Tl3MgNi2F9 (P-3m1) by HSE06 hybrid DFT -> maximum absolute site-projected moment within Ni spheres 1.77 μB
CaZnBi2 (P4/nmm) by r²SCAN+rVV10 -> average Bader charge of Ca 1.39 e, average Bader charge of Zn 0.13 e, average Bader charge of Bi -0.76 e
Ag6CrF12 (R-3) by r2SCAN meta-GGA -> d(log moment)/d(log volume) -0.42, bulk modulus 66.9 GPa
HfZrFe4 (F-43m) by r2SCAN meta-GGA -> bandgap calculated with spin–orbit coupling (SOC) 0.00 eV